Within DFT-HSE06, nitrogen replacing a dangling-bond carbon atom back-bonded to three silicon atoms close to the interface of SiO$_2$ with the polar surfaces of 4H-SiC (at a depth of 0.9 Å in 4H-SiC, measured from interface 2 between its C face (000$\bar{1}$) and SiO$_2$) (remark: one site in one model; shallow levels aren't counted) is found to have an energetically favored charge state across the whole 4H-SiC bandgap of 0.00 e.
Within r2SCAN+rVV10, MoF$_6$ adsorbed on a freestanding MoS$_2$ monolayer with one S vacancy per 16 top-layer S sites (molecular adsorbate, areal density 0.72 nm⁻²) (remark: not checked against measurements; the gap nearly closes, so it's sensitive to the cell and method) is found to have an adsorption energy (negative if bound) of -0.38 eV.